Computed values

CaPb2TeO6 (space group C2/m) was studied in DFT-r2SCAN, where its formation energy equals -1.72 eV per atom.
Within DFT-HSE06, SrMg2Cu2 (space group I4/mmm) is found to have a formation energy of -0.06 eV per atom.
Within HSE06+D3(BJ), ZrTiS4Br3Cl (space group P1) is found to have a formation energy of -1.42 eV per atom.
GaAlPSb (space group Pmc2_1) was studied in DFT-HSE06, where its formation energy equals -0.38 eV per atom.
NbCu2Ag (space group P4/mmm) was studied in DFT-r2SCAN, where its formation energy equals 0.12 eV per atom.
Within DFT-PBEsol, GaAlB2Sb4 (space group Amm2) is found to have a formation energy of 0.29 eV per atom.
MgZnS2 (space group I4_1/amd) was studied in DFT-HSE06 (remark: doubtful: it includes the strain energy of another functional's geometry), where its formation energy equals -1.09 eV per atom.
Within vdW-DF3-opt2, InAuSn (space group I4/mmm) is found to have a formation energy of -0.09 eV per atom.